{"compound": "rhombohedral As4InLaMg3", "space_group": "#160", "method": "r2SCAN+rVV10", "magnetization M [μB per atom]": 0.00}
{"compound": "orthorhombic Ba2Sc2Te5", "space_group": "#36", "method": "r²SCAN", "magnetization M [μB per atom]": 0.00}
{"compound": "tetragonal GePa2S", "space_group": "#141", "method": "r²SCAN", "heat of formation [eV/atom]": -1.15}
{"compound": "cubic PrTh3", "space_group": "#221", "system": "(221) surface", "method": "r²SCAN", "specific surface energy [J/m²]": 1.09}
{"compound": "orthorhombic BMnO4Sr", "space_group": "#62", "method": "r2SCAN+U", "density [g/cm3]": 4.36, "E_compound − E_competing phases [meV/atom]": -20}
{"compound": "orthorhombic chromium(III) phosphide", "space_group": "#62", "method": "r²SCAN", "density [g/cm3]": 4.95, "E_compound − E_competing phases [meV/atom]": -95, "cohesive energy [eV/atom]": 4.01, "DOS at the Fermi level [per eV per atom]": 0.21, "expt.": "density 5.49 g/cm³ (theoretical density)"}
{"compound": "tetragonal Co2PtS3", "space_group": "#131", "method": "r2SCAN+rVV10", "magnetization M [μB per atom]": 0.00}
{"compound": "orthorhombic O4Pb5", "space_group": "#57", "method": "r2SCAN+rVV10", "density [g/cm3]": 9.59, "E_compound − E_competing phases [meV/atom]": 20, "cohesive energy [eV/atom]": 4.10, "DOS at the Fermi level [per eV per atom]": 0.06}